DFT results

[scalar-relativistic MP2] isolated system of one neutral krypton atom and one neutral tellurium atom, zero of energy at infinitely separated atoms, lowest electronic state obtained (remark: not checked against measurements): interaction energy at a separation of 2.6 Å = 1.204 eV, interaction energy at a separation of 2.8 Å = 0.704 eV, interaction energy at a separation of 3 Å = 0.354 eV, interaction energy at a separation of 3.25 Å = 0.134 eV, interaction energy at a separation of 3.5 Å = 0.037 eV, interaction energy at a separation of 3.75 Å = -0.004 eV
[GGA-PBEsol] Al vacancy migration along the Σ3 [1-10](111) symmetric tilt GB of RuAl (CsCl structure) (remark: not checked against measurements; not relaxed in its magnetic state): segregation energy of the defect from the RuAl lattice interior (negative = trapped at the boundary) = -1.34 eV
[r²SCAN ΔSCF on r²SCAN+rVV10 geometries] clean Mo(110), F atom (bonded to 3 Mo of the surface) of reacted CF2 (split into CF (on Mo) and F (on Mo)), coverage 0.89 × 10¹⁴ cm⁻² (remark: its lab check passed, but had no case like this; other products may be lower): Fermi-referenced F 1s XPS binding energy calibrated to a single measured peak = 684.64 eV
[r²SCAN+rVV10] ClF3 adsorbate on a hydroxylated monoclinic HfO2(-111) surface with terminal and bridging OH coverages of 2.3 and 2.3 per nm², respectively, undissociated, 0.76 molecules/nm² (remark: partly dissociated, with a bond stretched by over 18%; at best metastable, as a reacted form is lower in r2SCAN+rVV10): net QTAIM charge of the adsorbate = -0.46 e, adsorption-induced vacuum level shift = 0.47 eV
[r²SCAN+rVV10] a-SiO2 with 4.1 surface OH sites per nm², band of the Si-O stretch of OH bonded to Si (mixed with the motion of the slab's own bonds; 4 modes per cell) at the reacting site before the step O-H* + SiMe2(NMe2)2 → O-SiMe(NMe2)2* + CH4, cell area 1.5 nm² (remark: such values missed their lab check in r2SCAN+rVV10; one small patch, and a learned potential made the glass): harmonic wave number of the lowest-energy mode in the band = 917 1/cm, harmonic wavenumber of the highest mode in the band = 998 1/cm, ω_harm for an E-field along the surface normal = 992 1/cm, harmonic vibrational frequency (E ∥ surface) = 952 1/cm
[transition-state theory on optB88-vdW//r²SCAN+rVV10] amorphous Si2N2O (1.7 NH2/nm², 3.4 OH/nm², 3.4 NH/nm²), tricarbonyl(trimethylenemethane)ruthenium adsorbed on a full inhibitor layer of (dimethylamino)trimethylsilane (bound by SiMe3(NMe2) + H* → SiC3H9* + C2H7N; 2.5 per nm²), less one molecule per cell,, 10 Pa gas pressure, 1.18 nm² cell (remark: not checked against measurements; one patch of a glass that a learned potential made; the slab has a lower form; with estimated vibrations): log10 θ_mol,eq (fractional, non-reactive) at 250 °C = -6.9
[r²SCAN] Mg-doped, O-deficient tetragonal HfO2 (P42/nmc) with Mg on 3.12% of cation sites and compensating vacancies on 1.56% of O sites, epitaxially strained to the (001) plane of the polar phase at +1% biaxial strain, in its own lowest-energy orientation, single Hf31MgO63 SQS (remark: the same calculation in r2SCAN+rVV10 missed its lab check; the tetragonal cell is distorted, and is tetragonal only on average): ΔE vs. polar Pca21 film = 59.8 meV per formula unit
[binary-encounter-Bethe (BEB) theory on Hartree-Fock orbitals with an ωB97M-V threshold] gaseous tfac, name: the neutral radical of the trifluoroacetylacetonato ligand (remark: not checked against measurements): electron-impact total ionization cross section (TICS) at 100 eV = 13.5 Å², electron-impact total ionization cross section (TICS) at 200 eV = 11.9 Å², electron-impact total ionization cross section (TICS) at 500 eV = 7.65 Å², electron-impact total ionization cross section (TICS) at 1000 eV = 4.81 Å²
[r²SCAN-D4//ωB97X-D3(BJ)] the gas-phase dissociative electron attachment e⁻ + W(CO)2(N2) → W(CO)(N2)⁻ + CO (remark: not checked against measurements): E_th (thermochemical, 0 K) = 1.28 eV
[GGA-PBEsol] polar orthorhombic ZrO2 doped with 6.25% Ce (cation-site basis), dopant-ordered by filling adjacent cation planes perpendicular to the Pca2_1 c axis in turn, Zr30Ce2O64 supercell, zero stress (remark: not checked against measurements): computed E_g (counting any defect levels) = 2.10 eV
[PBEsol + transition-state theory with r²SCAN vibrations] trigonal Ni2Al3 (No. 164), V_Al center (remark: the same calculation in r2SCAN missed its lab check on diffusion in compounds): base-10 logarithm of the point-defect diffusivity (cm²/s) at 300 °C for migration within the basal plane = -8.1
[PBE0-D3(BJ)//ωB97X-D3(BJ)] the reactant complex of the gas-phase reaction Hf(N(CH3)2)3Cp + cyclo[NHSiH2NHSiH2] → Hf(cyclo[NSiH2NHSiH2])(N(CH3)2)2Cp + HN(CH3)2, singlet; second reactant: a molecular model of a silazane ring of two Si; surface modeled: silicon nitride (remark: not checked against measurements; a structure keeps a stray imaginary mode): H_rel (298 K, separated reactants as zero) = -47.8 kJ mol⁻¹
[r²SCAN ΔSCF] amorphous HfO2 and amorphous SiO2 between TiN(001) electrodes with 1.7 more O per nm², Ti atom (bonded to 4 N at 1.98 to 2.11 Å and 1 O at 2.22 Å; 3.4 Å from the defect's centre; in the electrode's outer plane against the amorphous HfO2) at Al on N's site (2.3 Å into the amorphous HfO2 from the electrode's outer plane) in a stack (remark: atoms' shifts narrowly missed their lab check; one small model of the interface; includes a wider rearrangement of the stack; atoms move off their sites): XPS binding energy of Ti 2p3/2 with respect to the Fermi level, calibrated to a single experimental line = 454.95 eV, Ti 2p CLS vs. the average BE in the defect-free electrode interior = -0.18 eV
[rev-vdW-DF2] Cl-transfer step from adsorbed Al(CH3)Cl to the Rh(211) surface, Al(CH3)Cl* → Al(CH3)* + Cl* (remark: this method missed its lab check): activation energy from the adsorbed reactant = 0.15 eV
[r²SCAN+rVV10] otherwise clean Si(001)-2×1, with its top two layers of Ge, reaction Cl* + H* → HCl(g) (recombinative desorption) at neighbouring atoms of two dimers in one row (Ge-Cl and Ge-H), 2.36 nm² cell (remark: a state with two lone dangling bonds may have a lower, spin-polarized form): change in zero-point energy on reaction to the separated products = -0.06 eV
[optB88-vdW//rev-vdW-DF2] CH3N(CH3)CH2CHN(C)CH3 adsorbed on the Al/Co-terminated CoAl(110) surface (remark: the same calculation in rev-vdW-DF2 missed its lab check): formation energy taking CH4(g), NH3(g) and H2(g) as reference states = 5.33 eV
[rev-vdW-DF2] elementary step *Al(CH3CH(CH2)CH3) + *H → *Al + *CH3CH(CH3)CH3 on the Al/Rh termination of RhAl(110) (remark: this method missed its lab check): E_TS − E_IS, with the reactants adsorbed separately as the initial state = 1.71 eV
[optB88-vdW//r²SCAN+rVV10] bare TiN(100) surface, pivalic acid adsorbed, 1.16 nm² supercell (remark: not checked against measurements): molecular E_ads, negative for exothermic adsorption = -1.25 eV
[r²SCAN] monolayer SnS in the SnS-type structure, +2% equibiaxial strain, relaxation seeded with a polar structure (remark: not checked against measurements): energy of the valence band top measured from the vacuum level above = -5.110 eV, conduction band minimum relative to the top vacuum level = -3.059 eV
[r²SCAN+rVV10 with PBEsol's Born charges and ε∞] rs-MgO (16-f.u. supercell, 1 Mg replaced with Be), (001) film clamped to the lattice of TiN, space group Cm, pseudocubic axes a ≤ b, single domain at 0 K and fixed strain (remark: this method missed its lab check; r2SCAN+rVV10 misses the rise in permittivity seen in real (Be,Mg)O films): smallest principal value of the zero-frequency dielectric tensor = 8.97, intermediate principal value of the static permittivity tensor = 10.7, largest principal zero-frequency dielectric constant = 11.0
[r²SCAN+rVV10] anatase TiO2/ZrO2 (100) superlattice, 1 and 1 cation planes in turn, stress-free, space group P21/m, the ideal anatase cell's axes (remark: not checked against measurements): a-axis lattice constant = 3.916 angstrom, lattice parameter b = 3.844 angstrom, lattice parameter c = 10.136 angstrom, V_cell/Z = 38.08 Å³, maximum deviation from 90° of the angles between lattice vectors = 3.4 deg
[r²SCAN+rVV10] layered hexagonal (held flat) GaN with Sc on 8.33% of the cation sites, clamped to the wurtzite phase's (0001) plane at +2% biaxial strain, one quasi-random Ga44Sc4N48 cell: effective coordination of Ga atoms = 3.2, mean bond length around Ga = 1.890 angstrom, effective coordination of Sc atoms = 4.3, mean bond length around Sc = 2.071 angstrom, effective coordination of N atoms = 3.2, mean bond length around N = 1.900 angstrom
[rev-vdW-DF2//r²SCAN+rVV10] hydroxylated monoclinic ZrO2(-111) with 4.5 μ-OH per nm², after adsorbing 6.0 HF/nm², removal of one surface atom as ZrF4(g), 1.33 nm² surface cell (remark: not checked against measurements; a rebuilt layer, which a real surface needn't reach; an upper bound): removal energy of the most easily removed site found, with surface species providing any ligands = 4.98 eV
[LAK on r²SCAN geometries] a-InGaZnO (In:Ga:Zn = 4:2:3), O atom (bonded to 2 In, 1 Ga and 1 Zn; 3.96 Å from the defect) at an O vacancy holding one H (charge +1; as H on metal; the missing O was bonded to 2 In and 1 Zn; nearest metals In at 2.0 Å, Zn at 2.1 Å, In at 2.1 Å, Ga at 3.5 Å and In at 3.5 Å) (remark: such values missed their lab check; a learned potential made the glass): ¹⁷O C_Q = -1.79 MHz